{"compound": "VW5Mo6", "space_group": "Immm, no. 71", "system": "substitutional lead on the molybdenum site (Pb_Mo) (next to 2 V and 6 W), 1-in-12 replacement", "method": "GGA-PBEsol", "remark": "doubtful: it relaxed to a cell whose proportions differ from the given one's by over 8%", "substitution energy [eV]": 3.0}
{"compound": "In4GaTe3Se2", "space_group": "R-3m", "method": "PET-OMat-S (machine-learned potential)", "remark": "without LO-TO splitting", "top zone-centre optical mode [1/cm]": 122}
{"compound": "ZrPd5Ga", "space_group": "P4/mmm, no. 123", "system": "neutral palladium-on-gallium antisite (Pd_Ga), 28-atom supercell", "method": "r²SCAN", "mean outward NN displacement Δr around the defect [Å]": 0.061, "largest host-atom relaxation distance [Å]": 0.062}
{"compound": "NaLiZnO2", "space_group": "P3m1", "system": "Cu substituting for Zn, 1 in 9", "method": "GGA-PBEsol", "total magnetic moment per cell [Bohr magnetons]": 1, "largest atomic spin magnetic moment [Bohr magnetons]": 0.523}
{"compound": "GaAl2As3", "space_group": "Cmc21", "system": "(110) surface, 12.0 Å film", "method": "LAK", "remark": "doubtful: it includes the strain energy of another functional's geometry", "E_surf [J m-2]": 0.7}
{"compound": "VRu3", "space_group": "P63/mmc, no. 194", "system": "(10-10) surface, d_slab = 9.3 Å", "method": "HISS", "density of states within about 0.2 eV of the Fermi energy [states/eV per atom]": 0.671}
{"compound": "Ga4N3P", "space_group": "Pm, no. 6", "system": "substitutional arsenic on the nitrogen site (As_N) (site 3 of 3), 1-in-12 replacement", "method": "r²SCAN", "unit-cell edge length a [Å]": 5.555, "lattice parameter b [Å]": 3.393, "lattice parameter c [Å]": 5.921, "mean distance between the dopant and its 4 nearest neighbours [Å]": 2.350, "lattice volume change on a per-atom basis [%]": 4.195}
{"compound": "Ti12AlCd3P2", "space_group": "P-6, no. 174", "method": "PET-OMat-S (machine-learned potential)", "V/N [Å3/atom]": 17}
{"compound": "Ta4GaTe2Se2S4", "space_group": "Imm2, no. 44", "method": "r2SCAN+SOC", "V/N [Å3/atom]": 23}
{"compound": "HfAsP", "space_group": "P4/nmm, no. 129", "method": "LDA", "density of states within about 0.2 eV of the Fermi energy [states/eV per atom]": 0.345}
{"compound": "TiV5Pd3", "space_group": "Fmm2, no. 42", "method": "HSE06", "density of states within about 0.4 eV of the Fermi energy [states/eV per atom]": 0.912}
{"compound": "RuTlF6", "space_group": "R-3m", "method": "GGA-PBEsol", "magnetic moment [μB/atom]": 0.4}
{"compound": "RbGdTe4", "space_group": "P4/nbm, no. 125", "system": "(100) surface, d_slab = 13.5 Å", "method": "GGA-PBEsol", "electron affinity (EA) [eV]": 3.9}
{"compound": "La2PtNi3As4", "space_group": "C222, no. 21", "method": "r2SCAN+rVV10", "density of states within about 0.4 eV of the Fermi energy [states/eV per atom]": 0.471}
{"compound": "UCu2As2", "space_group": "P-3m1, no. 164", "system": "neutral copper monovacancy (V_Cu), 30-atom supercell", "method": "rVV10", "density of states within about 0.4 eV of the Fermi energy [states/eV per atom]": 0.789, "spin polarization P close to the Fermi level [%]": 84.70, "total magnetic moment per cell [Bohr magnetons]": 11, "largest atomic spin magnetic moment [Bohr magnetons]": 1.776}
{"compound": "Zn3In", "system": "(001) slab, approx. thickness 8 Å, Al instead of the outermost In", "method": "GGA-PBEsol", "average nearest-neighbour interatomic distance [Å]": 2.563, "thickness t measured between outermost atomic centres [Å]": 6.841, "nearest-neighbour separation between a substitutional atom and the host film [Å]": 2.680}
{"compound": "La2Pd5Zn2", "space_group": "P4/mmm, no. 123", "system": "neutral lanthanum monovacancy (V_La) (16-fold site), 36-atom supercell", "method": "r²SCAN", "mean outward NN displacement Δr around the defect [Å]": -0.017, "largest host-atom relaxation distance [Å]": 0.082}
{"compound": "B2 VRu", "space_group": "Pm-3m", "system": "K substituting for V, 1 in 16", "method": "MS-B86bl", "density of states within about 0.4 eV of the Fermi energy [states/eV per atom]": 1.223}
{"compound": "Sc2Ni3Si", "space_group": "P63/mmc", "system": "(10-10) surface, 8.6 Å film", "method": "r2SCAN+rVV10", "E_surf [J m-2]": 2.2}
{"compound": "NbW8", "space_group": "I4/mmm", "method": "r²SCAN", "unit-cell edge length a [Å]": 9.546, "lattice parameter c [Å]": 3.182, "theoretical density [g/cm3]": 17.91, "average nearest-neighbour interatomic distance [Å]": 2.736, "shortest nearest-neighbor distance [Å]": 2.714}
{"compound": "Ba2CuO3", "space_group": "Immm, no. 71", "system": "substitutional arsenic on the oxygen site (As_O) (next to 2 Cu), 1-in-15 replacement", "method": "GGA-PBEsol", "substitution energy [eV]": 5.0}
{"compound": "FrGaS2", "space_group": "C2/c, no. 15", "system": "(001) surface, d_slab = 5.4 Å", "method": "TASK", "ionisation energy [eV]": 5.0}
{"compound": "Y6AsSb5", "space_group": "C2/m, no. 12", "system": "(010) surface, d_slab = 19.3 Å", "method": "HSE06", "remark": "doubtful: it includes the strain energy of another functional's geometry", "E_surf [J m-2]": 1.1}
{"compound": "Sc4FeAl3", "space_group": "P4/mmm", "system": "(110) surface, 9.1 Å film", "method": "r²SCAN", "remark": "doubtful: it includes the strain energy of another functional's geometry", "E_surf [J m-2]": 1.5}